First-principles data

Formula & Symmetry & Theory & Debye temperature from elastic constants [K] \\
\hline
PtBi2Se & R-3m, rhombohedral & DFT-PBEsol & 159.1 \\
Pt4NiAl4Co & Amm2 & PET-OMat-S (machine-learned potential) & 275.6 \\
VNi & P4/mmm & DFT-PBEsol & 505.6 \\
Sr2Bi3 & Immm, orthorhombic & DFT-PBEsol & 155.6 \\
PbCd3SeS3 & Cm, monoclinic & DFT-HSE06 & 162.6 \\
Cd4ZnSeTe4 & I-4m2, tetragonal & DFT-PBEsol & 174.1 \\
HfZrCoAs & P2_1/m, monoclinic & DFT-PBEsol & 371.6 \\
LaCuO3 & Pbcm & DFT-PBEsol & 413.9 \\